Computed values

Crystal, Symmetry, Functional, ΔEf [eV per atom]
Sn4As3, R-3m, HSEsol, -0.06